Computed values

[PET-MAD-S 1.6 (machine-learned potential)] Ti5CuSb2 (space group C2/c), neutral vacant titanium site (15-fold site), 32-atom cell, from the pure elements: formation energy = 2.0 eV
[GGA-PBEsol] Sr2FeNbO6 (space group P21/c), neutral Nb vacancy, 40-atom cell, from the pure elements (remark: not the ground state): formation energy = 8.2 eV
[r²SCAN] Sn2PtS6, neutral vacant tin site in a sheet, 27-atom cell, from the pure elements: formation energy = 5.1 eV
[r²SCAN] CaMg2PAs (space group P3m1), neutral P-on-As antisite, 45-atom cell, from the pure elements: formation energy = 0.0 eV
[WC] AlB2PAs2 (space group Imm2), neutral vacant arsenic site, 30-atom cell, from the pure elements (remark: doubtful: it includes the strain energy of another functional's geometry): formation energy = 4.4 eV
[r²SCAN] Co4ZnGa3 (space group P4/mmm), neutral vacant cobalt site (next to 8 Ga), 32-atom cell, from the pure elements (remark: doubtful): formation energy = -0.1 eV
[GGA-PBEsol] Ti4Rh3 (space group R-3), neutral carbon interstitial, 28-atom cell, Rh-rich: formation energy = -0.2 eV
[r²SCAN] Hf3AlC2 MAX phase, neutral vacant aluminum site, 36-atom cell, from the pure elements: formation energy = 3.0 eV
[HSE] ZrPt2Si2 (space group P4/nmm), neutral silicon self-interstitial, 40-atom cell, from the pure elements (remark: doubtful: it includes the strain energy of another functional's geometry): formation energy = 3.8 eV
[r²SCAN-L] Nb12Pd3In (space group Pmmm), neutral vacant niobium site (site 4 of 5), 32-atom cell, from the pure elements (remark: doubtful: it includes the strain energy of another functional's geometry): formation energy = 2.2 eV
[SCAN] Na2AgSbBr6 (space group R3), neutral sodium self-interstitial, 30-atom cell, from the pure elements (remark: doubtful: it includes the strain energy of another functional's geometry): formation energy = -0.9 eV
[r²SCAN] Ti6N2O (space group P-31m), neutral vacant nitrogen site, 27-atom cell, from the pure elements: formation energy = 4.3 eV